| crystal | symmetry | system | functional | remark | result |
|---|---|---|---|---|---|
| amorphous In-Ga-Zn-O (In:Ga:Zn = 1:1:4) | - | O atom (bonded to 2 In and 1 Zn at 1.93 to 2.12 Å), quenched, defect-free, sample ID 1 | HSE06 on r2SCAN geometries | such values missed their lab check; a learned potential made the glass | ¹⁷O NMR quadrupolar coupling parameter C_Q 4.91 MHz |
| bare molybdenum(110) | - | reaction Mo(NMe2)4 → C8H23MoN4* + H* (by C-H scission; Mo(NMe2)4 = tetrakis(dimethylamido)molybdenum) at a full inhibitor layer of aniline (bound by aniline → C6H6N* + ½ H2; 2.6 per nm²), cell footprint 1.54 nm² | r2SCAN+rVV10 | an unconfirmed saddle; the inhibitors move aside, over an unknown barrier | q_Bader of the reacting C atom at the transition state 0.39 e; q_Bader of the reacting H atom at the transition state -0.34 e |
| non-crystalline SiO2 carrying 4.1 OH per nm² of surface | - | N atom (in C12H34N4Zr; bonded to 2 C and Zr; one of 2 alike) of reacted Zr(NEtMe)4 (turned into C12H34N4Zr (with H2 from the slab, on O)), at a coverage of 0.69/nm² | HSE06 ΔSCF on r2SCAN+rVV10 geometries | its lab check passed, but had no case like this; one small patch, and a learned potential made the glass; the surface is metastable, as it has a lower form; other products may be lower | BE(N 1s) relative to E_vac of the surface prior to adsorption (single-line experimental calibration) 403.85 eV |
| gaseous Fe(CO)4 | - | name: tetracarbonyliron | PBE0-D3(BJ)//ωB97X-D3(BJ) | not checked against measurements; the double hybrid and the other functionals disagree; a ground state's spin is unsure | electron affinity at the fixed neutral geometry 1.53 eV |
| aqueous Si-N acid hydrolysis of Si(NH2)2F-NHSiH3 (SiN cluster model) with H3O⁺ | - | with 6 extra explicit water molecules and 1 M etchant, via an associative route | PBE0-D3(BJ)/SMD//B3LYP-D4 | this method missed its lab check | Gibbs free energy change from the separated reactants to the product complex at 25 °C -95.2 kJ/mol |
| initially bare Pt(111), after adsorbing 11.2 Cl per nm² | - | removal of one surface atom as PtCl4(g), 0.80 nm² cell | rev-vdW-DF2//r2SCAN+rVV10 | not checked against measurements; a rebuilt layer, which a real surface needn't reach; an upper bound | energy required for removal at the least strongly held site found, any ligands being taken from the surface 2.58 eV |
| copper dialuminide | I4/mcm | Ti-Ti pair (Ti on Al's site), 96-site supercell of the θ phase, d_pair = 2.92 Å, d_sites = 2.85 Å, 2 host atoms adjacent to both | PBEsol on rescaled r2SCAN geometries | not checked against measurements | binding energy Eb (positive values indicate an attractive interaction) 0.146 eV |
| Br2 on an initially clean (100) surface of TiN | - | coverage 0.86 per nm², reacted: split into 2 × Br (on Ti), 1 Br-Br bond opened | r2SCAN+rVV10 | - | shortest Br_ads–Ti_surf bond distance 2.50 Å |
| bare (10-10) face of GaN | - | Mo atom (in ClMoO2; bonded to 2 O and Cl, and to 2 N and Ga of the surface) of the adsorbed product of the step MoO2Cl2 → MoO2Cl* + Cl*, at a coverage of 1.01/nm² | r2SCAN on r2SCAN+rVV10 geometries | the product may have lower forms | Mo Bader charge (ground state) 2.46 e |
| GeSi3 | P-4m2 | interstitial C, an ordered alloy | r2SCAN with HSE06 band edges | a lower state may be missing; a charge may not be stable; this method missed its lab check | lowest stable charge state q -1 e |
| non-crystalline Al2O3 carrying 7.2 OH per nm² of surface | - | surface Al atom (bonded to 5 O, and to O of the adsorbate; 2.0 Å below the adsorbate-free surface's top heavy atom) beside intact adsorbed MeOH, at a coverage of 0.90/nm² | PBEsol ΔSCF on r2SCAN+rVV10 geometries | one small patch, and a learned potential made the glass; the surface is metastable, as it has a lower form; its calibration, in a metal, may not carry over | BE(Al 2p3/2) relative to E_vac of the surface prior to adsorption (single-line experimental calibration) 79.66 eV |
| YAl3N4 | Cm | Ru on Al's site, an ordered alloy, on the 2a site with 4 N neighbours at a mean 1.95 Å | HSE | less sure for a partly filled d or f shell; the host's gap may be too narrow | ε(0/-1) − Ev 2.54 eV; Ec − ε(0/-1) 1.20 eV; ε(-1/-2) − Ev 3.40 eV; Ec − ε(-1/-2) 0.34 eV |
| a single Ru adatom on one layer of pseudomorphic Co on Rh(111) | - | - | RPBE | not checked against measurements; it's partly embedded in the top layer; functionals disagree on its spin; the added element's arrangement is assumed | minimum activation energy for surface diffusion by hopping 0.048 eV |
| monoclinic HfO2 | P21/c | Cr on Hf's site, charge +1, spin 1/2, about C1 symmetry, nucleus: O with 1 Cr at 2.08 Å and 3 Hf at 2.17 to 2.44 Å, 2.08 Å from the atom with the most spin | r2SCAN on HSE06 geometries | in a test radical the isotropic part was over 25% off the all-electron value | Fermi contact hyperfine coupling a_iso of ¹⁷O 0.32 MHz; anisotropic part b of the ¹⁷O hyperfine interaction (A∥ = a_iso + 2b) 4.61 MHz |
| a-In-Zn-O (cation ratio In:Zn = 1:5) | - | O atom (bonded to 1 In and 3 Zn; 3.41 Å from the defect) at interstitial H (charge -1; as a hydroxyl; nearest metals Zn at 2.3 Å, Zn at 2.4 Å, Zn at 2.4 Å, Zn at 2.5 Å and In at 2.8 Å) | r²SCAN | such values missed their lab check; a learned potential made the glass; it may ionize in a larger cell; metals trap two of the electrons, and in HSE06 such forms are almost never as stable as charge +1 | ¹⁷O NMR quadrupolar coupling parameter C_Q 2.58 MHz; EFG asymmetry parameter η 0.85 |
| amorphous In-Ga-Zn oxide (In:Ga:Zn = 10:1:1) | - | O atom (bonded to 3 In; 1.95 Å from the defect) at interstitial H (charge +1; as a hydroxyl; nearest metals In at 2.5 Å, In at 2.7 Å, Zn at 2.7 Å, In at 2.9 Å and In at 3.1 Å) | HSE06 on r2SCAN geometries | such values missed their lab check; a learned potential made the glass | ¹⁷O NMR quadrupolar coupling parameter C_Q 3.31 MHz |
| polar orthorhombic (Pca21) ZrO2 with Fe on 18.8% of the cation sites and compensating vacancies on 4.69% of the O sites | - | stress-free, one quasi-random Zr26Fe6O61 cell | r2SCAN+rVV10 | not checked against measurements | Hill average of the bulk modulus, KH 149 GPa; GH 72 GPa |
| ZrO2:(Ca,Ta) in the polar Pca2₁ phase, on 3.12% and 6.25% of cation sites respectively | - | σ = 0, Zr29Ta2CaO64 SQS (one configuration), homogeneous P reversal through P4_2/nmc | DFT-LDA | not checked against measurements | ΔE(reversed − initial), same dopant site occupancy -3.0 meV per formula unit; half the switched polarization along c 56.7 μC cm⁻² |
| (111)-oriented bixbyite-phase In2O3 with HCl adsorbed on its previously bare surface at an areal density of 0.6 nm⁻² | - | simulation cell with a 1.78 nm² cross-section parallel to the surface | HSE06//r2SCAN+rVV10 | - | ΔV_vac relative to the unmodified surface, referenced to the bulk-like potential in the slab interior -0.02 eV |
| amorphous Al2SiO5 | - | reaction Si-O + HF → Si-F + H-O of one molecule with one Si-O bond, at one 1.58 Å bond picked for a low transition state, with the attacked Si bonded to 4 O, and the leaving O to 1 Si and 1 Al at an angle of 142° to the bond | r2SCAN on r2SCAN+rVV10 geometries | barely checked against measurements; a learned potential made the glass; other bonds change too; probably about 0.2 eV too low, to judge by coupled cluster on molecules; the search is unsure in glasses with a metal; the highest of 4 saddles; the H passes by way of another atom; the attacked bond doesn't fully break | energy of the transition state with respect to the separated reactants (free molecule and glass) 0.02 eV; activation energy relative to the molecule's lowest-energy state next to the bond 0.60 eV |
| glassy InGaZnO4 | - | O atom (neighbours Zn at 1.92 Å (which has 4 O), In at 2.08 Å (5 O), In at 2.08 Å (5 O); 3.91 Å from the defect) at an O vacancy (charge 0; the missing O was bonded to 2 In and 2 Zn; nearest metals In at 1.4 Å, Zn at 1.8 Å, In at 2.4 Å, Zn at 2.8 Å and In at 3.8 Å) | LAK on r2SCAN geometries | such values missed their lab check; a learned potential made the glass | ¹⁷O NMR quadrupolar coupling parameter C_Q -2.71 MHz; EFG asymmetry parameter η 0.41 |
| OH-terminated β-Ga2O3(010) with 5.8 terminal OH/nm² plus 5.8 bridging OH/nm² | - | reaction O-H* + ZrCl4 → O-ZrCl3* + HCl (first ligand exchange), cell cross-section 1.37 nm² parallel to the surface | RPBE//r2SCAN+rVV10 | r2SCAN+rVV10 missed its lab check on barriers; other bonds change too | activation energy from the adsorbed state 1.11 eV; ETS relative to separated reactants 0.33 eV; backward barrier from the adsorbed products 0.32 eV; overall kinetic barrier for reaction and desorption (largest cumulative climb between any state and a later one) 1.11 eV |
| rupture of the silicon–oxygen bond of the low-k organosilicate model compound Si(CH3)(OH)2-OSiH3 by the combined action of H3PO4 and H3O⁺ in an aqueous medium | - | 3 extra explicit H2O, [preassociated etchant] = 1 M, associative mechanism | ωB97M-V/C-PCM//B3LYP-D4 | this method missed its lab check | G(reactant complex) − G(separated reactants) at 25 °C 9.1 kJ/mol; Gibbs energy of activation for TS1 measured from the separated reactants (Si-O formation and H transfer, 25 °C) 82.8 kJ/mol; ΔG(INT) vs. separated reactants (adduct, 25 °C) 78.9 kJ/mol; G_rel of transition state 2 (H transfer and Si–O bond rupture, 25 °C, zero at the isolated reactants) 77.6 kJ/mol; Gibbs free energy change from the separated reactants to the product complex at 25 °C 33.8 kJ/mol |
| Os_Mo point defect in suspended monolayer 2H-MoS2 | - | - | dielectric-dependent range-separated hybrid r2SCAN | - | upper end of the range of stable charges 2 e; minimum stable defect charge q_min -1 e |